1. CoTi (Pm-3m, No. 221): r²SCAN (remark: run without spin, though r2SCAN and PBEsol would make the crystal ferromagnetic) mean Bader charge of Co -1.30 e, mean Bader charge of Ti 1.30 e